Calculated properties

## wurtzite gallium nitride, substitutional Co impurity at the Ga site (Co_Ga), with the pure elements as reservoirs
rev-vdW-DF2 with HSE06 band edges results
remark: not checked against measurements
midgap formation energy: 3.08 eV
q minimizing the formation energy E_f(q) at EF = Eg/2 above the VBM: 0.00 e

## hydroxylated α-Al2O3(0001), with 15.3 bridging OH per nm², reaction O-H* + SiHCl3 → O-SiHCl2* + HCl (first ligand exchange), 1.37 nm² cell
rev-vdW-DF2//r2SCAN+rVV10 results
remark: not checked against measurements
E_ads before reaction (negative = bound): -0.41 eV
ΔE_rxn from the separated reactants to the separated products: -0.21 eV
energy of the separated products relative to the separated reactants, at the best site found: -0.46 eV

## indium gallium zinc oxide (ZnInGaO4) (#160), substitutional Cr impurity at the In site (Cr_In), ordered model, neutral, 3 unpaired electrons
DFT (PBEsol) results
minimum principal value of the onsite force-constant tensor Φii of the chromium atom: 15.4 eV/Å²
intermediate principal on-site spring constant k_mid of chromium: 19.4 eV/Å²
on-site force constant of Cr along the stiffest direction: 19.4 eV/Å²

## silicon-I, Bi–Sb complex (Bi_Si–Sb_Si), charge 0, atom: Sb with 6 Si at 2.52 to 3.20 Å and 1 Bi at 3.14 Å, part of the defect
PBEsol ΔSCF on r2SCAN geometries results
remark: such values missed their lab check, which had only other elements; one k-point can split like atoms by about 0.3 eV
Sb 3d core-level binding energy shift relative to substitutional Sb on the Si site in charge state +1: -0.92 eV

## ZrSi2 (Cmcm), randomly placed Si vacancies, 2.9 per 100 lattice sites, or 4% of the Si sites
r2SCAN on PBEsol geometries results
electronic density of states at the Fermi energy, N(EF): 0.21 states/(eV atom)

## C (Fd-3m), I on C's site, charge +1
r2SCAN meta-GGA results
I–C interatomic distance (3 closest C neighbours): 1.93 angstrom
I–C bond-stretching force constant (3 nearest C neighbours): 21.9 eV/Å²
I–C distance (4th nearest C atom): 1.99 angstrom
I–C stretching force constant for the 4th nearest C atom: 17.4 eV/Å²

## Al2Sc (#227), interstitial Al (Al_i)
RPBE results
remark: not checked against measurements
effective defect formation energy in the stoichiometric compound at 300 °C: 3.58 eV

## perovskite SrTiO3 with 1 Hf for Ti in 4 formula units, (111) film clamped to the lattice of SrRuO3, space group P1, pseudocubic axes a ≤ b ≤ c
DFT-LDA results
remark: not checked against measurements; for one orientation of the dopants; the cell is polar, so this may be a frozen ferroelectric's response; omits the quantum motion that keeps real SrTiO3 non-polar; includes local shifts around the defects
ionic dipole moment per unit volume from formal charges: 6.8 μC/cm²

## pre-reaction adduct for gas-phase formation of MoOBr2 and Si(O)(OSiH3)3 from MoO2Br2 and Si(OSiH3)3, doublet; second reactant: a molecular model of an E′ centre, which is a threefold Si with an unpaired electron; surface modeled: silica
PBE0-D3(BJ)//ωB97X-D3(BJ) results
remark: not checked against measurements
relative enthalpy ΔH at 298 K (isolated reactants taken as zero): -29.3 kJ/mol

## solid Ag(C8H23Si3)(C11H20N2) (C8H23Si3 has SMILES CC[Si-]([Si](C)(C)C)[Si](C)(C)C, C11H20N2 has SMILES CC(C)(C)n1[c-][n+](C(C)(C)C)cc1), molecular crystal, space group P-1, 2 formula units per primitive cell
rev-vdW-DF2 results
remark: this method missed its lab check on differences between like compounds; melting and decomposition are ignored; this method overstates metal-organics' vapor pressures, on average over tenfold; a very soft mode may overstate the entropy and pressure; this functional's sublimation energies depend on the pseudopotentials
log₁₀[p_vap(25 °C)/Pa]: -7.2
log₁₀[p_vap(125 °C)/Pa]: -0.5
log₁₀[p_vap(175 °C)/Pa]: 1.8
log₁₀[p_vap(225 °C)/Pa]: 3.5
sublimation temperature at 1 Torr vapor pressure: 458 K

## gaseous InCl2(NC4H8), name: dichloro(pyrrolidino)indium
binary-encounter-Bethe (BEB) theory on Hartree-Fock orbitals with an ωB97M-V threshold results
remark: not checked against measurements
total electron-impact ionization cross section at 70 eV: 21.1 Å²
total electron-impact ionization cross section at 100 eV: 20.7 Å²
total electron-impact ionization cross section at 200 eV: 16.7 Å²
total electron-impact ionization cross section at 500 eV: 9.94 Å²
total electron-impact ionization cross section at 1000 eV: 6.07 Å²

## reaction Al(CH3CH(CH2)CH3)3* → Al(CH3CH(CH2)CH3)2* + CH3CH(CH2)CH3* on Al-terminated θ-CuAl2(001) precovered with 15.9 Al per nm², 1.83 nm² cell
harmonic transition-state theory on r2SCAN+rVV10//rev-vdW-DF2 results
remark: the same calculation in rev-vdW-DF2 missed its lab check on clean surfaces' barriers; the surface itself rearranges; a bond is so stretched that an adsorbate may be little more than its pieces; an adsorbed state may be short-lived; no saddle was found on the path; may be too fast, as any rise to the separated fragments isn't counted
log10 of the forward rate constant in s⁻¹ at 200 °C: 12.8
log10 of the forward rate constant in s⁻¹ at 300 °C: 13.0
log10 of the forward rate constant in s⁻¹ at 400 °C: 13.1